## low-cristobalite SiO₂(101) carrying 4.9 single silanol (≡Si–OH) sites per nm², etch step (*O)3SiH + HCl(g) → (*O)3SiCl + H2(g) (HCl replacing H), 1.63 nm² supercell
r2SCAN+rVV10 results
highest occupied level of the slab (before the step, relative to vacuum): -8.08 eV
lowest unoccupied level of the slab (before the step, relative to vacuum): -1.38 eV
change in the cell's outward dipole (at the transition state, from the surface before the step): -0.38 e Å

## InGaZnO₄ in the amorphous phase, O atom (bonded to 2 In, 1 Ga and 1 Zn at 1.88 to 2.23 Å), defect-free, melt-quenched sample 2
r2SCAN with semicore states results
remark: such values missed their lab check; a learned potential made the glass
quadrupole coupling C_Q of ¹⁷O: -2.20 MHz

## clean (110) surface of molybdenum, reaction Mo(PhEt)2 → Mo(PhEt)* + PhEt* (Mo(PhEt)2 = bis(ethylbenzene)molybdenum) at a full inhibitor layer of acetylacetone (enol) (bound by Hacac → C5H7O2* + ½ H2; 3.3 per nm²), 1.54 nm² surface unit cell
optB88-vdW//r2SCAN+rVV10 results
remark: not checked against measurements; a structure isn't fully relaxed; from a constrained structure, not a true saddle; its electronic state is in doubt; the inhibitors move aside, over an unknown barrier
transition-state energy (relative to the separated reactants): 7.98 eV
activation barrier (from the adsorbed state): 8.91 eV
shift of the transition-state energy by the inhibitor (inhibited less uninhibited surface, each at its best site): 10.91 eV

## amorphous InZnO_x (In/Zn = 1/2), H atom (neighbours Zn at 1.61 Å (which has 3 O), Zn at 1.76 Å (3 O); nearest O at 2.76 and 2.77 Å) at an O vacancy holding one H (charge +1; as H on metal; the missing O was bonded to 1 In and 3 Zn; nearest metals Zn at 1.6 Å, Zn at 2.3 Å, In at 2.3 Å, Zn at 2.9 Å and Zn at 3.6 Å)
r2SCAN meta-GGA results
remark: such values missed their lab check, which had only other elements; a learned potential made the glass; includes a lasting rearrangement of the glass; the sign means little, as η is near 1
quadrupole coupling C_Q of ²H: 0.047 MHz
field-gradient asymmetry η: 0.98

## gaseous GeMe(OMe)3
PBE0-D3(BJ) results
Ge-C distance (centre to ligand): 1.914 Å
shortest Ge-O distance (centre to ligand): 1.756 Å
longest Ge-O distance (centre to ligand): 1.771 Å
intrinsic atomic orbital charge on the central Ge: 1.53 e
Bader charge on the central Ge: 2.25 e

## cleavage of bromine from surface-bound SiBr₂I, with SiBrI and Br both staying adsorbed, on C54-TiSi₂(111) terminated by silicon
r2SCAN+rVV10//rev-vdW-DF2 results
remark: not checked against measurements
reaction energy (each species adsorbed separately): -0.06 eV

## amorphous Al₂O₃ film surface with an areal OH density of 7.2/nm², reaction O-[C3H9Si]* + MoO2Cl2 → O-MoOCl2(O[C3H9Si])* at a full inhibitor layer of (dimethylamino)trimethylsilane (bound by SiMe3(NMe2) + H* → SiC3H9* + C2H7N; 2.7 per nm²), A = 1.11 nm², P = 10 Pa
transition-state theory on ωB97M-V//r2SCAN+rVV10 results
remark: not checked against measurements; one patch of a glass that a learned potential made; the slab has a lower form; with estimated vibrations
log10 of the rate constant of the reaction from the adsorbed state in s⁻¹ (400 °C): 2.9

## dissociation of adsorbed RhH(PF₃) into adsorbed Rh(PF₃) and H on Rh(111)
harmonic transition-state theory on rev-vdW-DF2 results
remark: this method missed its lab check on barriers; a ligand is bound by another atom than usual
log10 of the forward rate constant in s⁻¹ (200 °C): 11.4
log10 of the forward rate constant in s⁻¹ (300 °C): 11.8
log10 of the forward rate constant in s⁻¹ (400 °C): 12.1

## the reaction CH2OH* → CH2* + OH* on Si-terminated CoSi2(111)
RPBE//rev-vdW-DF2 results
remark: not checked against measurements
reaction energy (each species adsorbed separately): -0.93 eV

## pristine cobalt (0001) substrate, surface Co atom (bonded to 9 Co, and to Al of the adsorbate; level with the adsorbate-free surface's top heavy atom; one of 3 alike) beside reacted AlMe2Cl (split into CH3Al (on Co), CH3 (on Co) and Cl (on Co)), coverage 1.19 × 10¹⁴ cm⁻²
r2SCAN ΔSCF on r2SCAN+rVV10 geometries results
remark: its lab check passed, but had no case like this; its calibration, in a metal, may not carry over; other products may be lower; about the mean of a spin-split line
core-level Co 2p3/2 binding energy (from the Fermi level, calibrated to one measured line): 778.37 eV

## reaction N2H4* → 2 NH2* on Ru(0001) precovered with 0.6 cymene per nm², 1.59 nm² cell, cymene: p-cymene
rev-vdW-DF2 results
remark: this method missed its lab check on clean surfaces' barriers
activation barrier from the adsorbed reactant: 0.31 eV
reverse activation barrier from the separately adsorbed products: 2.10 eV

## amorphous TiO₂ film surface with an areal OH density of 4.1/nm², reaction HfCp(NMe2)3 → Hf(C5H5)(NMe2)2* + NMe2* (HfCp(NMe2)3 = (cyclopentadienyl)tris(dimethylamido)hafnium), 1.46 nm² surface unit cell
HSE06-D3(BJ)//r2SCAN+rVV10 results
remark: r2SCAN+rVV10 missed its lab check on barriers; a higher saddle may lie on the way; one patch of a glass that a learned potential made
transition-state energy (relative to the separated reactants): -1.89 eV

## orthorhombic NiSi (Pnma, No. 62), randomly located carbon interstitial defects (C_i), 12.0 defects per 100 lattice sites, starting position selected by DFT screening
GGA-PBEsol results
remark: the interstitials may not be on their most stable site; a cell changed shape, which a film might not allow; not fully relaxed
density: 5.83 g/cm³
volume change from the perfect crystal with as many sites (uncertain by 0.5 points or more): 7.8 %

## orthorhombic ScSi (Cmcm, No. 63), silicon monovacancy
RPBE + dilute-defect thermodynamics results
remark: the same calculation in r2SCAN missed its lab check on diffusion in compounds
effective (Arrhenius) formation energy at 300 °C (stoichiometric crystal): 1.94 eV
effective (Arrhenius) formation energy at 300 °C (0.2 at.% excess Sc): 0.00 eV
effective (Arrhenius) formation energy at 300 °C (0.2 at.% excess Si): 3.26 eV

## second TS in the aqueous Si-O bond-breaking reaction between HF and the Si(OH)F₂-OSiH₃ cluster model of SiO₂, 3 further explicit waters, etchant at 1 mol/L, associative path; at this point: H transfer
B3LYP-D4/C-PCM results
Si-O distance (bond to the leaving group): 1.853 Å
magnitude of the imaginary frequency: 422 cm-1

## planar-constrained hexagonal h-GaN doped with Zr on 18.8% of cation sites and charge-balanced by 6.25% cation vacancies, no applied stress, one SQS realization with cell contents Ga₃₆Zr₉N₄₈
HSE06 on r2SCAN+rVV10 geometries results
remark: not checked against measurements
highest filled level relative to the wurtzite phase's (aligned at the anions): -0.05 eV
lowest empty level relative to the wurtzite phase's (aligned at the anions): -0.05 eV